Calculated properties

DFT (r2SCAN) gives tetragonal LaBiO2Br2 [P4mm] a lowest optical-branch frequency at the BZ center (negative for an imaginary mode) of 41.16 cm⁻¹, an average lattice thermal conductivity at 300 K of 2.108 W/m-K, an in-plane (⊥ c) lattice thermal conductivity at 300 K of 2.894 W/m-K, a lattice thermal conductivity parallel to c (300 K) of 0.537 W/m-K and a directionally averaged lattice thermal conductivity at 300 K without isotope scattering of 2.116 W/m-K.
AM05 predicts that tetragonal Ti2FeIr2PdAl2 [P-4m2] (+2% biaxial strain in the (001) plane) has a magnetic moment per atom of 0.07 Bohr magnetons per atom.